Relaxed structures from a DFT study of the reaction O-BCl2* + H2 → O-BHCl* + HCl (co-reactant's ligand exchange; following O-H* + BCl3 → O-BCl2* + HCl; the grafted B is bonded to one O of the surface) on α-cristobalite SiO2(101) with 4.9 single silanols per nm²

They can include metastable forms, forms that only their symmetry keeps from distorting, and reference structures, such as a clean host or a free molecule. Many lattices were held, and may come from another functional. Learned potentials proposed many of the starting structures, and made any amorphous part.

A slab (1 B, 2 Cl, 15 H, 64 O and 32 Si atoms), relaxed in r2SCAN+rVV10 with the first 40 atoms held:
114
Lattice="12.8567 0 0 -2.0524 12.6918 0 0 0 22.5" pbc="T T F"
H 7.08 2.814 6
H 3.353 5.987 6
H -0.375 9.16 6
H 8.755 12.333 6
H 1.73 0.184 6.474
H 10.859 3.357 6.474
H 7.132 6.53 6.474
H 3.405 9.703 6.474
O 5.86 1.102 7.332
O 2.133 4.275 7.332
O 11.262 7.448 7.332
O 7.535 10.621 7.332
Si 6.589 2.542 7.355
Si 2.862 5.715 7.355
Si -0.866 8.888 7.355
Si 8.264 12.061 7.355
Si 2.254 0.294 7.843
O 9.266 0.518 7.774
Si 11.383 3.467 7.843
O 5.539 3.691 7.774
Si 7.656 6.64 7.843
O 1.812 6.864 7.774
Si 3.929 9.813 7.843
O 10.942 10.037 7.774
O 0 2.816 7.898
O 9.129 5.989 7.898
O 5.402 9.162 7.898
O 1.675 12.335 7.898
Si 5.232 0.017 8.345
O 2.383 1.84 8.29
Si 1.505 3.19 8.345
O 11.512 5.013 8.29
Si 10.634 6.363 8.345
O 7.785 8.186 8.29
Si 6.907 9.536 8.345
O 4.058 11.358 8.29
O 7.806 2.577 8.414
O 4.078 5.75 8.414
O 0.351 8.923 8.414
O 9.48 12.096 8.414
Si 10.774 11.238 8.848
Si 9.108 1.719 8.855
O 10.409 2.676 8.865
Si 5.379 4.893 8.855
O 6.681 5.848 8.866
Si 1.651 8.065 8.854
O 2.953 9.022 8.868
O -0.771 12.185 8.87
O 5.249 0.636 9.84
O 1.526 3.83 9.824
O 10.673 7.012 9.819
O 6.935 10.18 9.821
O 10.516 10.663 10.335
O 8.935 1.147 10.354
O 5.191 4.326 10.357
O 1.461 7.497 10.356
O 0.142 2.109 11.246
O 9.238 5.311 11.206
O 5.489 8.498 11.221
Si 4.623 0.392 11.306
Si 0.88 3.553 11.271
Si 10.004 6.737 11.255
Si 6.272 9.919 11.264
O 1.764 11.671 11.277
O -0.167 4.732 11.625
O 8.968 7.924 11.597
O 5.253 11.118 11.612
O 3.607 1.596 11.667
Si 9.423 1.348 11.889
Si 5.687 4.53 11.888
Si 1.938 7.672 11.895
Si 11.033 10.821 11.856
O -0.348 10.171 11.97
O 10.899 0.738 12.126
O 7.163 3.921 12.114
O 3.421 7.087 12.123
O 9.54 2.913 12.275
O 5.799 6.094 12.279
O 2.03 9.237 12.312
Si 1.164 10.59 12.309
O -1.657 12.37 12.286
O 5.786 0.388 12.425
Si 12.45 1.082 12.386
O 2.054 3.605 12.38
Si 8.71 4.293 12.361
O 11.166 6.758 12.382
Si 4.965 7.473 12.37
O 7.438 9.926 12.384
Si 8.739 9.041 12.75
O 8.372 0.567 12.83
Si 3.371 2.754 12.779
O 4.651 3.739 12.847
Si -0.385 5.878 12.753
O 0.903 6.855 12.829
O 10.024 10.026 12.837
Si 5.071 12.231 12.785
O -0.173 1.762 13.847
O 8.927 5.012 13.809
O 5.167 8.185 13.824
O 1.266 11.325 13.776
H 0.737 1.745 14.18
O 2.973 2.122 14.222
H 9.825 4.951 14.17
O -0.754 5.191 14.183
H 6.068 8.161 14.18
O 8.381 8.311 14.159
O 4.891 11.522 14.225
H 8.706 7.411 14.287
H 4.92 10.558 14.258
H -0.341 4.347 14.395
H 3.525 1.454 14.646
B 0.974 11.002 15.037
Cl 0.276 9.452 15.469
Cl 1.286 12.187 16.302

A slab (1 B, 1 Cl, 16 H, 64 O and 32 Si atoms), relaxed in r2SCAN+rVV10 with the first 40 atoms held:
114
Lattice="12.8567 0 0 -2.0524 12.6918 0 0 0 22.5" pbc="T T F"
H 7.08 2.814 6
H 3.353 5.987 6
H -0.375 9.16 6
H 8.755 12.333 6
H 1.73 0.184 6.474
H 10.859 3.357 6.474
H 7.132 6.53 6.474
H 3.405 9.703 6.474
O 5.86 1.102 7.332
O 2.133 4.275 7.332
O 11.262 7.448 7.332
O 7.535 10.621 7.332
Si 6.589 2.542 7.355
Si 2.862 5.715 7.355
Si -0.866 8.888 7.355
Si 8.264 12.061 7.355
Si 2.254 0.295 7.843
O 9.267 0.518 7.774
Si 11.383 3.467 7.843
O 5.539 3.691 7.774
Si 7.656 6.64 7.843
O 1.812 6.864 7.774
Si 3.929 9.813 7.843
O 10.941 10.037 7.774
O 0 2.816 7.898
O 9.129 5.989 7.898
O 5.402 9.162 7.898
O 1.675 12.335 7.898
Si 5.232 0.017 8.345
O 2.383 1.84 8.29
Si 1.505 3.19 8.345
O 11.512 5.013 8.29
Si 10.634 6.363 8.345
O 7.785 8.186 8.29
Si 6.907 9.536 8.345
O 4.058 11.358 8.29
O 7.806 2.577 8.414
O 4.078 5.75 8.414
O 0.351 8.923 8.414
O 9.481 12.096 8.414
Si 9.107 1.72 8.855
O 10.409 2.676 8.864
Si 5.378 4.893 8.854
O 6.681 5.848 8.865
Si 1.651 8.065 8.853
O 2.953 9.022 8.867
Si 10.777 11.238 8.851
O -0.772 12.188 8.868
O 5.236 0.643 9.837
O 1.528 3.838 9.818
O 10.667 7.009 9.821
O 6.938 10.177 9.822
O 10.549 10.664 10.345
O 8.928 1.153 10.357
O 5.186 4.327 10.357
O 1.458 7.491 10.353
O 0.106 2.14 11.231
O 9.209 5.329 11.214
O 5.458 8.515 11.217
Si 4.591 0.411 11.297
Si 0.861 3.575 11.258
Si 9.988 6.75 11.255
Si 6.255 9.928 11.256
O 1.732 11.69 11.273
O -0.179 4.767 11.589
O 8.961 7.951 11.584
O 5.245 11.141 11.581
O 3.585 1.621 11.659
Si 9.4 1.361 11.895
Si 5.666 4.541 11.892
Si 1.923 7.681 11.894
Si 11.03 10.852 11.878
O 10.877 0.761 12.145
O 7.139 3.932 12.132
O 3.403 7.094 12.14
O -0.354 10.214 12.068
O 9.512 2.927 12.281
O 5.784 6.109 12.27
O 2.023 9.248 12.291
Si 1.177 10.614 12.342
O -1.679 12.409 12.277
O 5.758 0.404 12.416
Si 12.429 1.118 12.382
O 2.026 3.625 12.375
Si 8.686 4.309 12.369
O 11.144 6.768 12.388
Si 4.948 7.486 12.37
O 7.409 9.932 12.391
Si -0.401 5.887 12.741
Si 8.724 9.06 12.744
O 8.347 0.571 12.83
Si 3.341 2.772 12.779
O 4.621 3.76 12.847
O 0.876 6.88 12.831
O 9.995 10.06 12.837
Si 5.041 12.242 12.758
O -0.181 1.818 13.832
O 8.91 5.029 13.817
O 5.171 8.2 13.82
O 1.346 11.33 13.803
H 0.73 1.79 14.164
O 2.93 2.14 14.214
H 9.808 4.967 14.175
O -0.755 5.161 14.154
H 6.073 8.153 14.172
O 8.378 8.315 14.15
H 4.991 10.556 14.232
O 4.792 11.499 14.177
H -0.392 4.28 14.306
H 8.697 7.41 14.261
H 3.475 1.478 14.665
B 2.005 11.103 14.946
H 2.48 10.057 15.251
Cl 2.09 12.434 16.118

A slab (1 B, 1 Cl, 16 H, 64 O and 32 Si atoms), relaxed in r2SCAN+rVV10 with the first 40 atoms held:
114
Lattice="12.8567 0 0 -2.0524 12.6918 0 0 0 22.5" pbc="T T F"
H 7.08 2.814 6
H 3.353 5.987 6
H -0.375 9.16 6
H 8.755 12.333 6
H 1.73 0.184 6.474
H 10.859 3.357 6.474
H 7.132 6.53 6.474
H 3.405 9.703 6.474
O 5.86 1.102 7.332
O 2.133 4.275 7.332
O 11.262 7.448 7.332
O 7.535 10.621 7.332
Si 6.589 2.542 7.355
Si 2.862 5.715 7.355
Si -0.866 8.888 7.355
Si 8.264 12.061 7.355
Si 2.254 0.295 7.843
O 9.267 0.518 7.774
Si 11.383 3.467 7.843
O 5.539 3.691 7.774
Si 7.656 6.64 7.843
O 1.812 6.864 7.774
Si 3.929 9.813 7.843
O 10.941 10.037 7.774
O 0 2.816 7.898
O 9.129 5.989 7.898
O 5.402 9.162 7.898
O 1.675 12.335 7.898
Si 5.232 0.017 8.345
O 2.383 1.84 8.29
Si 1.505 3.19 8.345
O 11.512 5.013 8.29
Si 10.634 6.363 8.345
O 7.785 8.186 8.29
Si 6.907 9.536 8.345
O 4.058 11.358 8.29
O 7.806 2.577 8.414
O 4.078 5.75 8.414
O 0.351 8.923 8.414
O 9.481 12.096 8.414
Si 1.649 8.064 8.85
Si 10.779 11.239 8.847
Si 9.107 1.72 8.852
O 10.408 2.676 8.864
Si 5.377 4.893 8.855
O 6.681 5.847 8.866
O 2.953 9.02 8.869
O -0.771 12.19 8.867
O 5.254 0.642 9.838
O 1.545 3.845 9.814
O 10.645 7.004 9.827
O 6.942 10.161 9.829
O 8.935 1.134 10.349
O 1.426 7.49 10.343
O 10.568 10.665 10.34
O 5.176 4.326 10.356
O 0.124 2.139 11.202
Si 4.626 0.383 11.3
Si 0.883 3.57 11.252
O 9.22 5.349 11.276
Si 10.005 6.765 11.289
O 5.487 8.5 11.266
Si 6.298 9.902 11.281
O 1.801 11.645 11.265
O -0.155 4.754 11.597
O 8.998 7.974 11.65
O 5.274 11.113 11.607
O 3.599 1.566 11.679
Si 9.442 1.361 11.873
Si 5.68 4.51 11.887
Si 1.945 7.637 11.869
Si 11.081 10.865 11.86
O 3.422 7.02 12.024
O -0.308 10.205 12.034
O 10.913 0.742 12.114
O 7.152 3.88 12.077
O 9.55 2.924 12.242
O -1.609 12.426 12.244
O 5.794 6.067 12.305
O 2.07 9.202 12.293
Si 1.225 10.57 12.32
O 5.797 0.376 12.419
Si 12.463 1.113 12.353
O 2.05 3.592 12.368
Si 8.684 4.284 12.381
O 11.193 6.769 12.385
Si 4.946 7.437 12.372
O 7.451 9.922 12.408
Si 5.101 12.243 12.746
O 8.396 0.578 12.832
Si 3.358 2.738 12.78
O 4.648 3.71 12.844
Si -0.371 5.872 12.752
O 0.92 6.85 12.837
Si 8.795 9.102 12.804
O 10.052 10.118 12.844
O -0.165 1.814 13.808
O 1.398 11.284 13.79
O 8.802 4.907 13.871
O 5.15 8.047 13.862
H 4.979 8.984 14.02
H 0.743 1.787 14.149
O 4.928 11.414 14.143
O 2.947 2.116 14.223
O -0.708 5.148 14.167
H 9.686 5.094 14.212
H -0.424 4.232 14.276
O 8.671 8.47 14.283
H 7.922 7.892 14.459
H 3.503 1.457 14.659
B 2.06 11.032 14.918
H 5.056 11.872 14.978
H 2.49 9.97 15.235
Cl 2.278 12.384 16.063

A slab (1 B, 1 Cl, 16 H, 64 O and 32 Si atoms), relaxed in r2SCAN+rVV10 with the first 40 atoms held:
114
Lattice="12.8567 0 0 -2.0524 12.6918 0 0 0 22.5" pbc="T T F"
H 7.08 2.814 6
H 3.353 5.987 6
H -0.375 9.16 6
H 8.755 12.333 6
H 1.73 0.184 6.474
H 10.859 3.357 6.474
H 7.132 6.53 6.474
H 3.405 9.703 6.474
O 5.86 1.102 7.332
O 2.133 4.275 7.332
O 11.262 7.448 7.332
O 7.535 10.621 7.332
Si 6.589 2.542 7.355
Si 2.862 5.715 7.355
Si -0.866 8.888 7.355
Si 8.264 12.061 7.355
Si 2.254 0.295 7.843
O 9.267 0.518 7.774
Si 11.383 3.467 7.843
O 5.539 3.691 7.774
Si 7.656 6.64 7.843
O 1.812 6.864 7.774
Si 3.929 9.813 7.843
O 10.941 10.037 7.774
O 0 2.816 7.898
O 9.129 5.989 7.898
O 5.402 9.162 7.898
O 1.675 12.335 7.898
Si 5.232 0.017 8.345
O 2.383 1.84 8.29
Si 1.505 3.19 8.345
O 11.512 5.013 8.29
Si 10.634 6.363 8.345
O 7.785 8.186 8.29
Si 6.907 9.536 8.345
O 4.058 11.358 8.29
O 7.806 2.577 8.414
O 4.078 5.75 8.414
O 0.351 8.923 8.414
O 9.481 12.096 8.414
Si 1.646 8.064 8.849
Si 10.779 11.239 8.849
Si 9.107 1.72 8.855
O 10.409 2.675 8.864
Si 5.378 4.894 8.856
O 6.681 5.848 8.866
O 2.954 9.016 8.869
O -0.771 12.19 8.867
O 5.246 0.64 9.838
O 1.543 3.841 9.815
O 10.669 7.009 9.821
O 6.947 10.145 9.837
O 1.403 7.486 10.337
O 10.563 10.667 10.342
O 8.929 1.155 10.359
O 5.183 4.343 10.365
O 0.134 2.117 11.204
O 9.228 5.317 11.212
Si 4.624 0.377 11.304
Si 0.881 3.554 11.252
Si 10.005 6.739 11.261
O 5.47 8.502 11.267
Si 6.3 9.899 11.291
O 1.799 11.638 11.269
O -0.169 4.73 11.594
O 8.98 7.933 11.61
O 5.296 11.121 11.611
O 3.593 1.562 11.679
Si 9.42 1.358 11.893
Si 5.667 4.523 11.903
Si 1.915 7.634 11.863
Si 11.064 10.851 11.868
O 3.392 7.005 12.002
O -0.319 10.206 12.04
O 10.9 0.756 12.122
O 7.148 3.927 12.116
O 9.526 2.922 12.289
O 5.759 6.079 12.348
O 2.044 9.191 12.295
Si 1.216 10.571 12.331
O -1.642 12.408 12.274
O 5.795 0.387 12.416
Si 12.452 1.108 12.363
O 2.048 3.593 12.367
Si 8.694 4.302 12.365
O 11.17 6.742 12.383
Si 4.904 7.449 12.355
O 7.45 9.888 12.424
Si -0.389 5.85 12.745
O 8.381 0.565 12.84
Si 3.351 2.729 12.783
O 4.639 3.708 12.849
O 0.898 6.832 12.833
Si 8.787 9.041 12.785
O 10.033 10.075 12.831
Si 5.079 12.231 12.773
O -0.168 1.827 13.808
O 8.892 5.028 13.814
O 5.022 8.219 13.79
O 1.382 11.287 13.794
H 0.738 1.788 14.153
O 2.934 2.117 14.226
H 9.79 4.998 14.176
O -0.742 5.122 14.157
H 8.627 7.356 14.232
O 8.624 8.321 14.222
O 4.823 11.501 14.198
H -0.429 4.215 14.275
H 5.094 10.577 14.27
H 5.115 7.692 14.587
H 3.464 1.44 14.67
B 2.028 11.068 14.943
H 2.509 10.026 15.255
Cl 2.086 12.399 16.117

A slab (1 B, 1 Cl, 16 H, 64 O and 32 Si atoms), relaxed in r2SCAN+rVV10 with the first 40 atoms held:
114
Lattice="12.8567 0 0 -2.0524 12.6918 0 0 0 22.5" pbc="T T F"
H 7.08 2.814 6
H 3.353 5.987 6
H -0.375 9.16 6
H 8.755 12.333 6
H 1.73 0.184 6.474
H 10.859 3.357 6.474
H 7.132 6.53 6.474
H 3.405 9.703 6.474
O 5.86 1.102 7.332
O 2.133 4.275 7.332
O 11.262 7.448 7.332
O 7.535 10.621 7.332
Si 6.589 2.542 7.355
Si 2.862 5.715 7.355
Si -0.866 8.888 7.355
Si 8.264 12.061 7.355
Si 2.254 0.294 7.843
O 9.266 0.518 7.774
Si 11.383 3.467 7.843
O 5.539 3.691 7.774
Si 7.656 6.64 7.843
O 1.812 6.864 7.774
Si 3.929 9.813 7.843
O 10.942 10.037 7.774
O 0 2.816 7.898
O 9.129 5.989 7.898
O 5.402 9.162 7.898
O 1.675 12.335 7.898
Si 5.232 0.017 8.345
O 2.383 1.84 8.29
Si 1.505 3.19 8.345
O 11.512 5.013 8.29
Si 10.634 6.363 8.345
O 7.785 8.186 8.29
Si 6.907 9.536 8.345
O 4.058 11.358 8.29
O 7.806 2.577 8.414
O 4.078 5.75 8.414
O 0.351 8.923 8.414
O 9.48 12.096 8.414
Si 9.107 1.719 8.855
O 10.409 2.676 8.865
Si 5.379 4.893 8.855
O 6.681 5.849 8.866
Si 1.652 8.066 8.853
O 2.953 9.023 8.868
Si 10.777 11.238 8.85
O -0.772 12.189 8.868
O 5.238 0.647 9.835
O 1.525 3.838 9.819
O 10.663 7.01 9.821
O 6.935 10.179 9.822
O 10.551 10.659 10.341
O 8.93 1.144 10.354
O 5.189 4.323 10.356
O 1.462 7.493 10.354
O 0.101 2.152 11.242
O 9.208 5.337 11.225
O 5.465 8.519 11.226
Si 4.593 0.418 11.295
Si 0.861 3.583 11.262
Si 9.987 6.757 11.259
Si 6.257 9.934 11.259
O 1.737 11.696 11.272
O -0.171 4.781 11.597
O 8.963 7.96 11.591
O 5.244 11.145 11.587
O 3.583 1.625 11.654
Si 9.406 1.357 11.89
Si 5.672 4.538 11.89
Si 1.933 7.687 11.892
Si 11.039 10.854 11.871
O 10.881 0.753 12.145
O 7.144 3.928 12.133
O 3.41 7.095 12.14
O -0.346 10.212 12.061
O 9.52 2.924 12.263
O 5.79 6.106 12.264
O 2.035 9.255 12.284
Si 1.183 10.617 12.337
O -1.666 12.412 12.258
O 5.76 0.417 12.413
Si 12.433 1.115 12.383
O 2.03 3.632 12.376
Si 8.691 4.304 12.372
O 11.146 6.78 12.388
Si 4.957 7.483 12.374
O 7.413 9.945 12.391
Si -0.396 5.905 12.744
Si 8.729 9.074 12.746
O 8.351 0.574 12.83
Si 3.343 2.775 12.777
O 4.626 3.759 12.847
O 0.883 6.894 12.833
O 10.003 10.07 12.836
Si 5.04 12.252 12.759
O -0.178 1.791 13.843
O 8.92 5.002 13.828
O 5.18 8.184 13.829
O 1.347 11.331 13.801
H 0.736 1.768 14.169
O 2.935 2.142 14.212
H 9.821 4.942 14.178
O -0.758 5.195 14.164
H 6.083 8.138 14.178
O 8.376 8.346 14.159
O 4.775 11.522 14.182
H 8.744 7.467 14.313
H 5.021 10.593 14.266
H -0.333 4.355 14.372
H 3.479 1.478 14.661
B 1.996 11.107 14.95
H 2.476 10.065 15.259
Cl 2.055 12.437 16.125

A slab (1 B, 1 Cl, 16 H, 64 O and 32 Si atoms), relaxed in r2SCAN+rVV10 with the first 40 atoms held:
114
Lattice="12.8567 0 0 -2.0524 12.6918 0 0 0 22.5" pbc="T T F"
H 7.08 2.814 6
H 3.353 5.987 6
H -0.375 9.16 6
H 8.755 12.333 6
H 1.73 0.184 6.474
H 10.859 3.357 6.474
H 7.132 6.53 6.474
H 3.405 9.703 6.474
O 5.86 1.102 7.332
O 2.133 4.275 7.332
O 11.262 7.448 7.332
O 7.535 10.621 7.332
Si 6.589 2.542 7.355
Si 2.862 5.715 7.355
Si -0.866 8.888 7.355
Si 8.264 12.061 7.355
Si 2.254 0.294 7.843
O 9.266 0.518 7.774
Si 11.383 3.467 7.843
O 5.539 3.691 7.774
Si 7.656 6.64 7.843
O 1.812 6.864 7.774
Si 3.929 9.813 7.843
O 10.942 10.037 7.774
O 0 2.816 7.898
O 9.129 5.989 7.898
O 5.402 9.162 7.898
O 1.675 12.335 7.898
Si 5.232 0.017 8.345
O 2.383 1.84 8.29
Si 1.505 3.19 8.345
O 11.512 5.013 8.29
Si 10.634 6.363 8.345
O 7.785 8.186 8.29
Si 6.907 9.536 8.345
O 4.058 11.358 8.29
O 7.806 2.577 8.414
O 4.078 5.75 8.414
O 0.351 8.923 8.414
O 9.48 12.096 8.414
Si 9.107 1.719 8.855
O 10.409 2.676 8.865
Si 5.378 4.893 8.855
O 6.681 5.848 8.866
Si 1.651 8.065 8.853
O 2.953 9.022 8.867
Si 10.777 11.238 8.851
O -0.772 12.189 8.868
O 5.236 0.644 9.836
O 1.528 3.838 9.818
O 10.664 7.01 9.821
O 6.938 10.178 9.822
O 10.553 10.663 10.344
O 8.929 1.149 10.355
O 5.188 4.326 10.357
O 1.457 7.493 10.354
O 0.105 2.143 11.232
O 9.21 5.333 11.221
O 5.464 8.514 11.221
Si 4.593 0.411 11.297
Si 0.862 3.577 11.258
Si 9.989 6.753 11.259
Si 6.258 9.928 11.258
O 1.738 11.688 11.274
O -0.177 4.768 11.591
O 8.965 7.955 11.592
O 5.246 11.141 11.586
O 3.583 1.618 11.66
Si 9.404 1.359 11.892
Si 5.67 4.538 11.891
Si 1.927 7.68 11.893
Si 11.036 10.854 11.876
O 10.88 0.757 12.143
O 7.142 3.929 12.131
O 3.407 7.091 12.134
O -0.349 10.214 12.069
O 9.517 2.925 12.273
O 5.787 6.106 12.269
O 2.028 9.246 12.293
Si 1.183 10.613 12.342
O -1.671 12.411 12.271
O 5.761 0.409 12.414
Si 12.432 1.117 12.38
O 2.028 3.626 12.374
Si 8.689 4.306 12.371
O 11.148 6.772 12.389
Si 4.952 7.482 12.37
O 7.412 9.937 12.392
Si -0.398 5.89 12.742
Si 8.729 9.068 12.749
O 8.35 0.572 12.83
Si 3.342 2.772 12.778
O 4.625 3.756 12.846
O 0.882 6.879 12.832
O 10 10.067 12.838
Si 5.042 12.246 12.759
O -0.179 1.811 13.834
O 8.914 5.014 13.824
O 5.17 8.191 13.823
O 1.351 11.328 13.804
H 0.734 1.783 14.162
O 2.93 2.143 14.215
H 9.815 4.958 14.175
O -0.754 5.167 14.157
H 6.069 8.141 14.18
O 8.38 8.334 14.159
H 5.003 10.571 14.246
O 4.786 11.509 14.18
H -0.381 4.291 14.317
H 8.728 7.445 14.298
H 3.473 1.48 14.665
B 2.01 11.111 14.949
H 2.488 10.069 15.263
Cl 2.082 12.45 16.114
